When the band of the Si-O stretch of OH bonded to Si (the higher in wavenumber of 2 such; one mode per cell) at the reacting site after the step Mg-O-H* + Hf(NMe2)4 → Mg-O-Hf(NMe2)3* + HNMe2 (earlier: MgCp2 binds at O-H and loses Cp as CpH, then H2O replaces the grafted group's Cp with OH, releasing CpH) on α-cristobalite SiO2(101) slab bearing 4.9 single silanols (≡Si-OH) per square nanometer of surface (1.6 nm² surface cell) is calculated with r2SCAN+rVV10 (remark: not checked against measurements; the product may have lower forms), the surface-normal component of the infrared intensity per cell is 59 km/mol.